Formula, Space group, Theory, Result
A-site-ordered BaLaMn2O6, -, r2SCAN+U, spectral reflectance R(λ) at 450 nm 8 %; spectral reflectance R(λ) at 550 nm 14 %; spectral reflectance R(λ) at 633 nm 21 %; spectral reflectance R(λ) at 650 nm 22 %
YAgSnS3, Pnma, r2SCAN meta-GGA, EFG Vzz (Ag) -4.42 ×10²¹ V/m²; EFG asymmetry parameter η at the Ag site 0.32; EFG Vzz (Y) 1.87 ×10²¹ V/m²; EFG asymmetry parameter η at the Y site 0.33; EFG Vzz (Sn) -8.92 ×10²¹ V/m²; EFG asymmetry parameter η at the Sn site 0.03
PdAu3Al2, C2/m, r2SCAN meta-GGA, unscreened Drude plasma energy 5.97 eV; smallest principal value of unscreened ħω_p 5.20 eV; LSPR quality factor −ε′/ε″ (λ = 633 nm) 0.90; percentage of solar radiation absorbed by an opaque slab 28 %; daylight transmission at 10 nm thickness 31 %; width of the photon-energy range with hyperbolic dispersion 0.00 eV
Ca4GeN4, P-1, r2SCAN meta-GGA, hole effective mass along a direction 26° from [10−1] 1.5 m₀; hole effective mass along a direction 17° from [111] 3.3 m₀; hole effective mass along a direction 21° from [1−11] 8.9 m₀